First-principles data

Crystal & Space group & Theory & Result & observed \\
\hline
RbK4Pu3O12 & Im-3m & r2SCAN shifted to the HSE06 gap & direct absorption at 589 nm 0.00 per μm; efficiency of an ideal solar cell 0.5 μm thick by direct absorption 10.2 % & - \\
CCeCr$_2$Si$_2$ & P4/mmm & r²SCAN & field gradient Vzz (C) 2.10 ×10²¹ V/m²; field gradient's asymmetry (C) 0.00 & - \\
O$_8$PaPuV$_2$ & P1 & r2SCAN+U & site moments (Pa) 0.07 μB; site moments (Pu) 3.64 μB & - \\
rubidium beryllium borate fluoride (RbBe$_2$(BO$_3$)F$_2$) & R32 & r2SCAN shifted to the HSE06 gap & refractive index at long wavelengths 1.47; electronic permittivity 2.16; refractive index at 589 nm 1.48; birefringence at long wavelengths 0.041; birefringence at 589 nm 0.043; Abbe number 100 & size of the birefringence 0.08 (single crystal, at 200 nm) \\
ordered FrI0.25Cl0.75 & Cmmm, orthorhombic & r2SCAN+rVV10 & volume 48.0 Å³/atom & - \\
Al$_3$Ba$_2$Mg$_6$ & P-62m & r²SCAN & field gradient Vzz (Ba) -1.01 ×10²¹ V/m²; field gradient's asymmetry (Ba) 0.00; quadrupole coupling size (Ba) 5.78 MHz; highest NQR line (Ba) 2.89 MHz; field gradient Vzz (Al) -0.82 ×10²¹ V/m²; field gradient's asymmetry (Al) 0.20 & - \\
Zr2Ni3Si & R-3m & r²SCAN & mean Bader basin volume (Zr) 13.6 Å³; mean Bader basin volume (Ni) 13.8 Å³; mean Bader basin volume (Si) 14.8 Å³ & - \\
YRu4Si2 & P42/mnm & r²SCAN & shear modulus 69.3 GPa; Young's modulus 188 GPa; Poisson ratio 0.36; density 8.51 g/cm³; hydrostatic bulk modulus 217 GPa; universal anisotropy index 1.9 & - \\
Zr2Co2Sn & P4/mbm & r²SCAN & sizes of spin moments (with spin-orbit coupling, Co) 1.44 μB & - \\
AuGaTi$_2$ & Cmmm & r²SCAN & mean Bader charge (Ti) 1.19 e; mean Bader charge (Au) -1.57 e; mean Bader charge (Ga) -0.81 e & - \\
AgMg$_6$Sn$_5$ & Cmmm & r²SCAN & states at Fermi level with spin-orbit coupling 0.33 per eV per atom & - \\
ScCmCl$_6$ & C2 & r2SCAN+rVV10 shifted to the HSE06 gap & refractive index at long wavelengths 1.80; electronic permittivity 3.23; refractive index at 589 nm 1.83; birefringence at long wavelengths 0.044; birefringence at 589 nm 0.049; Abbe number 33 & - \\
Ba$_2$IrNPd & P4/mmm & r2SCAN+rVV10 & electrons per atom (filled shells, N 2p) 4.2; band centre from the Fermi level (filled shells, N 2p) -4.69 eV & - \\
strontium pyrotantalate (Sr$_2$Ta$_2$O$_7$) & C2/m & r²SCAN & formation energy -3.22 eV/atom & - \\
AgGe$_4$Te$_5$ & I4/mmm & r2SCAN+rVV10 & states at the Fermi level 0.31 per eV per atom & - \\
Al$_2$Ba$_2$Zn$_{15}$ & R-3m & r²SCAN & resistivity times mean free path along worst axis 34.1 ×10⁻¹⁶ Ω m² & - \\